Calculated properties

compound; space group; case; theory; calculated E_gap [eV]
pyrite iron(II) disulfide; Pa-3; pressure: 20 GPa; PBE; 0.31